Within HISS, interstitial O near SiO$_{2}$ on Si-strained Si$_{0.75}$Ge$_{0.25}$(110) (0.3 Å into the Si0.75Ge0.25 from interface 1, bonded to 2 Si at charge 0, Fermi level at the VBM of Si0.75Ge0.25, against O2 molecules) (remark: one site in one model; not checked against measurements) is found to have a formation energy (charge 0) of -4.19 eV.

Within r2SCAN + T-matrix and Boltzmann transport, Ta on Si's site in beta-Si3N4 (P63/m) (charge +1, no free-carrier scattering, averaged over directions) (remark: this method missed its lab check on dopants that give free carriers; the defect's scattering is probably a little low; this method makes the pure crystal's conductivity far too high) is found to have a lattice thermal conductivity at 300 K (1e17 defects/cm³) of 203 W/(m K), a lattice thermal conductivity at 300 K (1e18 defects/cm³) of 190 W/(m K), a lattice thermal conductivity at 300 K (1e19 defects/cm³) of 138 W/(m K) and a lattice thermal conductivity at 300 K (1e20 defects/cm³) of 59.7 W/(m K).

Within HSE06-D3(BJ)//r2SCAN+rVV10, the reaction O-InMe2* + NH2 → O-InMe(CH2)* + NH3 (hydrogen abstraction by a radical; following O-H* + InMe3 → O-InMe2* + CH4; the grafted In is bonded to one O and one OH of the surface) on α-cristobalite SiO2(101) with 4.9 single silanols per nm² (1.63 nm² cell) (remark: not checked against measurements) is found to have a reaction energy (from the separated reactants to the separated products) of -0.24 eV, a reaction energy (from the separated reactants to the adsorbed products, before desorption) of -0.47 eV and a desorption energy of the gaseous product of 0.23 eV.

Within LAK on r2SCAN geometries, a Zn atom (bonded to 4 O; 3.64 Å from the defect) at interstitial H (charge -1; as H on metal; nearest metals Zn at 1.9 Å, In at 2.0 Å, In at 2.2 Å, Zn at 3.2 Å and Ga at 3.3 Å) in amorphous In-Ga-Zn oxide (In:Ga:Zn = 5:1:6) (remark: such values missed their lab check; a learned potential made the glass; usually not the lowest form at this charge) is found to have a quadrupole coupling C_Q of ⁶⁷Zn of -24.8 MHz.

atomic F on GaN(0001) with OH on 75% and H$_{2}$O on 25% of the top Ga atoms (surface coverage 0.95 /nm²) was studied in RPBE-D3//r2SCAN+rVV10 (remark: not checked against measurements; the slab has an unscreened polarization field; the surface is metastable, as it has a lower form; a bond of the surface opens), where its adsorption energy (negative if bound) equals -1.47 eV and its adsorption energy (against half a free F2 molecule) equals -0.49 eV.

V_O–2H complex near the interface of a-HfO$_{2}$ on a-InGaZn$_{4}$O$_{7}$ (0.6 Å deep in a-InGaZn$_{4}$O$_{7}$, measured from interface 1) was studied in HISS (remark: one site in one model; not checked against measurements), where its binding energy (positive if bound) relative to 2 free H atoms (charge +1 before and after) equals 3.98 eV and its binding energy (positive if bound) relative to 2 free H atoms (charge 0 before and after) equals 4.76 eV.

Ir on Mo's site in free-standing monolayer 2H-MoS2 was studied in HSE06 (remark: a hybrid suits the metal reservoir poorly; a lower bound, as the guest's own compounds aren't counted; not checked against measurements), where its formation energy when neutral (Mo-rich, with Ir from fcc Ir) equals 4.28 eV and its formation energy when neutral (S-rich, with Ir from fcc Ir) equals 1.36 eV.

Within PBEsol on r2SCAN+rVV10 geometries, an m-HfO$_{2}$ (111) slab in vacuum (P21/c, 8 cation layers) (4 H$_{2}$O(ads) per side per cell, cell area 49 Å²) (remark: not checked against measurements) is found to have an energy relative to the bulk monoclinic (P21/c) phase and free H2O at 0 K of -45.4 meV per cation.

the reaction Cu(P(CH3)3)(acac)* + H* → Cu(P(CH3)3)* + Hacac* on Al-terminated θ-CuAl2(001) (Hacac: acetylacetone (enol), acac: acetylacetonate) was studied in harmonic transition-state theory on rev-vdW-DF2 (remark: this method missed its lab check on barriers; the barrier may be far too high, as the path may not begin at the reactant's lowest pose; probably too high; only an estimate, as no saddle converged), where its log10 of the backward rate constant in s⁻¹ (300 °C, per site at unit coverages) equals 3.1.

Within PBEsol on HSE06 geometries, niobium in an interstitial position in diamond cubic silicon (Fd$\bar{3}$m) (charge +1, spin 1, about C3v symmetry, nucleus: Si with 4 Si at 2.35 to 2.36 Å, 4.52 Å from the atom with the most spin, mean of 3 alike) (remark: sensitive to the k-mesh) is found to have a net spin on the atom (in its Voronoi cell) of 0.009 electrons.

Within RPBE on r2SCAN geometries, slip by 1/2[1-10] on (111) in Ru (ruthenium metal) (Fm$\bar{3}$m) (remark: not checked against measurements; the true top may lie between two points) is found to have a unstable stacking fault energy (also relaxed sideways) of 499 mJ/m².

Within r²SCAN, a Ga atom (bonded to 5 O; 3.49 Å from the defect) at interstitial H (charge -1; as H on metal; nearest metals Ga at 1.6 Å, Zn at 3.0 Å, In at 3.0 Å, Zn at 3.1 Å and Ga at 3.2 Å) in amorphous InGaZnO$_{4}$ quenched at 270 K/ps (remark: such values missed their lab check; a learned potential made the glass; usually not the lowest form at this charge; includes a lasting rearrangement of the glass) is found to have a quadrupole coupling C_Q of ⁷¹Ga of -10.2 MHz and a field-gradient asymmetry η of 0.03.

the Σ51 (117)[1-10] symmetric tilt grain boundary in CsCl-type RuAl was studied in r²SCAN, where its radius of the largest interstitial hole, to the nearest nucleus equals 2.03 Å.

Within rev-vdW-DF2, the surface step SiI* + H* → HI* + Si* over Si-terminated NiSi$_{2}$(111) is found to have a Si-I distance in the transition state (breaking bond) of 3.47 Å, a I-H distance in the transition state (forming bond) of 1.94 Å, a magnitude of the transition state's imaginary frequency (rigid slab) of 62 cm-1, a net Bader charge on the adsorbate in the transition state of -0.20 e and a zero-point correction to the forward barrier of -0.10 eV.

the aqueous cleavage of the Si-O bond of Si(OSi(OH)3)2F-OSi(OH)3 (a cluster model of SiO2) by HF with H3O⁺ (3 further explicit waters, etchant at 1 mol/L, its parts already together, associative path) was studied in ωB97M-V/C-PCM//B3LYP-D4 (remark: this method missed its lab check; in ωB97M-V/SMD it lies below a neighboring minimum, so is no barrier from that side), where its Gibbs energy of the second transition state relative to the separated reactants (Si-O breaks and H transfer, 25 °C) equals 58.6 kJ/mol.

Within rev-vdW-DF2, the bond scission of adsorbed HCHO that gives CH$_{2}$* and O* on molybdenum (321) (remark: this method missed its lab check) is found to have an activation barrier from the adsorbed reactant of 0.22 eV and an energy of the transition state relative to the gas-phase reactant of -2.30 eV.